DFT results

Mg-Ti-Pd compound Mg2TiPd9 [P4/mmm], neutral Pd vacancy (V_Pd) (site 2 of 4), 48-atom cell; TM; density of states within about 0.4 eV of the Fermi level 0.818 states/eV per atom